DFT results

Crystal, Space group, Case, Functional, Remark, Isotropic HFC of ⁸⁷Sr [MHz], Axial part (A∥ − A_iso)/2 of the ⁸⁷Sr hyperfine interaction [MHz]
tetragonal SrTiO3, I4/mcm, "vacancy of Ti, charge -3, spin 1/2, about C1 symmetry, nucleus: Sr with 12 O at 2.60 to 3.05 Å, 3.05 Å from the atom with the most spin, mean of 2 alike", DD-PBE0 on HSE06 geometries, this charge is never the stable one; some of the distortion may be the host's own; the isotropic part lacks core polarization, 0.84, -0.17